ZrPdSi (Pnma), Y substituting for Zr, 1 in 8 | PET-OMat-S (machine-learned potential) | substitution energy: 0.22 eV
MgSn2HgSe4 (P2/m), neutral Mg-on-Sn antisite (site 1 of 2), 32-atom cell | SG4 | density of states within about 0.4 eV of the Fermi energy: 0.190 states/eV per atom
tetragonal WSnCdO6 (P4_2nm), neutral O vacancy (VO) (3-fold site), 36 atoms per supercell | HSE06 hybrid DFT | calculated maximum gap around the Fermi energy: 1.993 eV | calculated electronic gap between occupied and empty levels: 1.993 eV
monoclinic Ti2ZrTe4 (C2/m) | r2SCAN meta-GGA | cell parameter a: 14.74 Å | lattice parameter b: 3.888 Å | lattice parameter c: 7.179 Å | mass density: 6.432 g/cm^3 | mean distance to the closest neighbouring atom: 2.803 Å | conventional unit cell angle β: 119.0 deg
orthorhombic CuLa2O4 (Cmce), Cr replacing Cu (CrCu), sublattice concentration 1/4 | r2SCAN meta-GGA | density of states within about 0.4 eV of the Fermi energy: 0.073 states/eV per atom | spin polarization P close to the Fermi level: 5.09 % | net spin magnetisation per cell: 3.001 μB | max. atomic spin moment ms: 2.462 μB
YAuCuSi2, (100) film, about 10 Å thick, with Pd for the outermost Au | DFT (PBEsol) | calculated E_gap: 0.00 eV
monoclinic V2In2O7 (C2/m) | DFT (PBEsol) | ΔEf: -2.05 eV/atom
Sn2GeSi (P-6m2), neutral Li interstitial, 32-atom cell | HSE06 hybrid DFT | density of states within about 0.4 eV of the Fermi energy: 0.181 states/eV per atom
tetragonal Co2PtPdGe2 (P4mm), neutral antisite Co on the Pd sublattice (CoPd), pure-element reservoirs, 24-atom supercell | HSE06 hybrid DFT (remark: doubtful: it includes the strain energy of another functional's geometry) | defect formation enthalpy ΔHf: 0.34 eV
cubic PtRhFeMg (F-43m), (110) slab, 4.3 Å thick layer | HSE06 hybrid DFT | vacuum work function: 4.25 eV
orthorhombic AlGa3Sc2N6 (Cmmm) | r2SCAN meta-GGA | average volume per atom: 10.0 Å3/atom
InCu3O2 (Ibam), Cd substituting for In, 16.7% Cd | HSE06 hybrid DFT | density of states within about 0.4 eV of the Fermi energy: 0.083 states/eV per atom
triclinic Mo3TaSe7Cl (P1), middle pair | HSE06+D3(BJ) | density of states within about 0.4 eV of the Fermi energy: 0.336 states/eV per atom
monoclinic Ba4Ge2O (P2_1/m) | r2SCAN meta-GGA | ΔEf: -1.18 eV/atom
monoclinic Cu3Ag4 (C2/m) | DFT (PBEsol) | ΔEf: 0.07 eV/atom
hexagonal CoFe5Mn2 (P-6m2) | DFT (PBEsol) | minimum optical phonon frequency ω_min at the Γ point (imaginary modes negative): 84.49 1/cm
rhombohedral Ga2In2PSb3 (R-3m), (11-20) slab, 9.9 Å thick layer | PET-OMAD-S (machine-learned potential) | surface energy γ: 0.57 J/m2
cubic NaCs2AsBr6 (Fm-3m), neutral native Br interstitial (Br_i), pure-element reservoirs, 30-atom supercell | PET-OMat-S (machine-learned potential) | defect formation enthalpy ΔHf: 0.91 eV
trigonal Sn2LaBa3O9 (P-3m1), neutral O vacancy (VO) (6-fold site), pure-element reservoirs, 30-atom supercell | r2SCAN meta-GGA | defect formation enthalpy ΔHf: -0.24 eV
hexagonal Al3NiIr2Ti3 (P-62m), Ga replacing Al (GaAl), sublattice concentration 1/9 | DFT (PBEsol) | substitution energy: 0.06 eV
HgGd, (110)-oriented slab, t ≈ 13 Å, outermost Gd atoms replaced with Mn | HSE06 hybrid DFT | net spin moment: 3.25 μ_B/atom
TaPd (P4/nmm), Be substituting for Pd, 1 in 16 | DFT (PBEsol) | density of states within about 0.4 eV of the Fermi energy: 0.641 states/eV per atom
trigonal Pd2TeSe6 (P-31m), Pb replacing Pd (PbPd), sublattice concentration 1/6 | DFT (PBEsol) | density of states within about 0.4 eV of the Fermi energy: 0.498 states/eV per atom
hexagonal BeNaP (P6_3/mmc), (11-20) slab, 5.5 Å thick layer | HSE06 hybrid DFT | mean distance to the closest neighbouring atom: 2.264 Å | slab thickness between the outermost nuclei: 4.060 Å | separation of the closest pair of atoms: 1.954 Å
monoclinic ordered K0.4Li0.6Br (C2/m), (010) slab, 4.2 Å thick layer | HSE06 hybrid DFT | surface energy γ: 0.15 J/m2
FrRbMnF6 (F-43m) | HISS | net spin moment: 0.33 μ_B/atom
tetragonal Ni6CoTi (P4/mmm), Cu replacing Ni (CuNi) (site 2 of 2), sublattice concentration 1/24 | DFT (PBEsol) | density of states within about 0.4 eV of the Fermi energy: 1.093 states/eV per atom | spin polarization P close to the Fermi level: -55.30 % | net spin magnetisation per cell: 13.76 μB | max. atomic spin moment ms: 1.869 μB
cubic InCo4Se8 (F-43m), Sn replacing In (SnIn), sublattice concentration 1/4 | r2SCAN+SOC (remark: doubtful: it includes the strain energy of another functional's geometry) | substitution energy: 0.38 eV
rhombohedral ZrScPSe (R3m) | r2SCAN+rVV10 | ΔEf: -1.68 eV/atom
rhombohedral AuRh3Y2 (R-3m), In replacing Au (InAu), sublattice concentration 1/4 | SG4 | density of states within about 0.4 eV of the Fermi energy: 0.800 states/eV per atom
hexagonal Al6MnSi2 (P-62m), (10-10) slab, 17.7 Å thick layer | DFT-LDA | calculated E_gap: 0.00 eV
monoclinic YLaNa2Te2S2 (P2/m) | r2SCAN meta-GGA | average volume per atom: 29.4 Å3/atom